Cd2ZnBe3Se3Te3 (10-10) surface [P31m], 18.3 Å thin film
functional: DFT (PBEsol)
ionization potential: 5.34 eV